Task: estimate the r2SCAN ΔSCF on r2SCAN+rVV10 geometries result for an S atom (bonded to 4 F, and to 2 Si of the surface) of intact adsorbed SF4 on clean (010) face of orthorhombic NiSi (Pnma, shortest axis b) (at a coverage of 0.89/nm²) (remark: its lab check passed, but had no case like this; the thin slab distorts; the surface is metastable, as it has a lower form; at best metastable, as a reacted form is lower).
Answer: S 2p3/2 core-level binding energy relative to E_F (calibrated against one experimental peak) 166.96 eV

Q: What does PBEsol ΔSCF on r2SCAN+rVV10 geometries give for a surface S atom (bonded to H and Zn; accepting an H bond from N, donating an H bond to S; 0.3 Å above the adsorbate-free surface's top heavy atom) beside reacted HNMe2 (turned into C2H8N (with H from the slab, with no bond to the surface)) on zb-ZnS(110) with one H₂S per outermost Zn, 1/3 dissociated into SH + H (at a coverage of 0.82/nm²) (remark: its lab check passed, but had no case like this; the surface is metastable, as it has a lower form; other products may be lower)?
A: The S 2p3/2 core-level binding energy (CLBE, from the surface's pre-adsorption vacuum level, aligned to one measured peak) is 166.62 eV and the S 2p3/2 core-level shift with respect to the substrate line is 0.15 eV.